Within TM, MoOBrCl3 in P1 (remark: doubtful: it includes the strain energy of another functional's geometry) is found to have a formation energy referenced to the I4 phases of MoOBr4 and MoOCl4 of 1.592 meV/atom.